Computed values

| crystal | symmetry | case | expt. | theory | remark | result |
|---|---|---|---|---|---|---|
| Zr2MoPd intermetallic | P4/mmm | - | - | PET-MAD-S 1.6 (machine-learned potential) | without LO-TO splitting | highest zone-center phonon frequency 208 cm⁻¹ |
| copper titanium arsenide CuTi2As3 | P-4m2 | - | - | WC | - | density of states within about 0.2 eV of the Fermi level 0.553 states/eV per atom |
| Ti2TaIr intermetallic | P42/mmc | - | - | PET-MAD-S 1.6 (machine-learned potential) | - | formation energy -0.58 eV per atom |
| scandium zirconium magnesium nitride ScZr2MgN | P4/mmm | - | - | HSE06 | - | density of states within about 0.2 eV of the Fermi level 0.356 states/eV per atom; shear modulus (Hill average) 89.47 GPa; Young's modulus (Hill average) 216.5 GPa; elastic constant C11 260.4 GPa; elastic constant C12 74.67 GPa; elastic constant C13 61.78 GPa |
| CaZn3Al4 intermetallic | P4/mmm | - | - | PBEsol | - | elastic constant C33 113.9 GPa; elastic constant C44 48.79 GPa; Poisson's ratio (Hill average) 0.262; longitudinal speed of sound in a polycrystal 5.608 km/s; transverse speed of sound in a polycrystal 3.184 km/s; elastic Debye temperature 400.6 K |
| WTi2Al intermetallic | P42/mmc | - | - | PBEsol+DMFT | - | largest lasting moment of a d shell in the paramagnet 0.277 μB; largest instantaneous moment of a d shell 1.647 μB; mass enhancement of the quasiparticles 1.215 |
| tantalum niobium boride Ta2NbB4 | Immm | fixed Ta2VB4 cell | - | PBEsol | - | density of states within about 0.2 eV of the Fermi level 0.256 states/eV per atom |
| magnesium boron nitride | P4/mmm | pressurized to 16 GPa | - | r2SCAN | - | lowest optical phonon at the zone centre (negative if imaginary) 148.0 cm⁻¹ |
| hafnium tin oxide HfSn2O6 | R-3 | pressurized to 2 GPa | - | rVV10 | - | volume 13.3 Å³ per atom |
| gold aluminum selenide AuAlSe2 | P42/m | fixed AgAlSe2 cell | - | r2SCAN | doubtful: two programs disagree under PBEsol | mean distance from the Au site to its 2 nearest neighbours 2.437 Å |
| Al6NP2As3 | P3m1 | - | - | r2SCAN | - | hole mass (harmonic mean over directions) 0.330 m_e |
| AgIF6 | Fm-3m | - | - | SevenNet-0 (machine-learned potential) | - | volume 22.3 Å³ per atom |
| lead silver sulfide PbAg2S2 | P-3m1 | - | - | PBEsol | - | calculated smallest direct gap 0.242 eV |
| ordered Ba0.75Ca0.25 | Pmm2 | - | - | PBEsol | doubtful | mean Fermi velocity 1.980 10⁵ m/s |
| Ge2N2O | Cmc21 | - | Ge2N2O (phase not stated): refractive index 1.8 (film, GeO2 layer nitrided by long ammonia anneal) | HSE06+BSE | - | refractive index at 589 nm with excitons 2.061 |
| iron nickel telluride Fe2NiTe3 | R-3c | - | - | SevenNet-0 (machine-learned potential) | - | volume 18.2 Å³ per atom |